formula; symmetry; theory; Ag-4d N(EF) per eV per Ag atom; Al-3p N(EF) per eV per Al atom
AgAl3; P2/c, #13; r2SCAN meta-GGA; 0.077; 0.26